Computed values

formula & space group & theory & result \\
\hline
intermetallic HfTi5Zn4 & No. 123 & r2SCAN & shear modulus 60.9 GPa; Young's modulus 156 GPa; Poisson coefficient 0.29; mass density 6.97 g/cm³; B 121 GPa; universal anisotropy factor A_U 2.4 \\
Mo2Te3Se & No. 187 & r2SCAN+rVV10 & E above hull 23 meV/atom; atomisation energy per atom 4.10 eV atom⁻¹; mass density 7.44 g/cm³; ΔE_f with SOC -0.387 eV atom⁻¹ \\
BaMgSnTe3 (barium magnesium tin telluride) & No. 11 & r2SCAN+rVV10 & b-axis hole mass m_h,b 0.32 m_e; m* of holes at 2° from the a-axis 0.50 m_e; hole effective mass m_h* at 2° from the (001) normal 11 m_e \\
intermetallic Hf5Fe4Ir & No. 123 & r2SCAN & bulk modulus 168 GPa \\
K2MgGeSe4 & No. 121 & r2SCAN+rVV10 & shear modulus 16.7 GPa; Young's modulus 41.6 GPa; Poisson coefficient 0.25; mass density 3.86 g/cm³; B 26.9 GPa; universal anisotropy factor A_U 0.53 \\
NaLiCO3 & No. 189 & r2SCAN & V_zz at the Na nucleus 1.46 ×10²¹ V/m²; Na quadrupolar asymmetry parameter η_Q 0.42; absolute value of eQV_zz/h at the sodium nucleus 3.67 MHz; highest NQR transition frequency for Na 1.89 MHz; V_zz at the Li nucleus -0.185 ×10²¹ V/m²; Li quadrupolar asymmetry parameter η_Q 0.33 \\
KNiAsO4·H2O & No. 31 & HSE06 & computed energy band gap 5.13 eV \\
Na2GaBSe4 & No. 82 & r2SCAN & E above hull 39 meV/atom; atomisation energy per atom 3.47 eV atom⁻¹; mass density 3.98 g/cm³ \\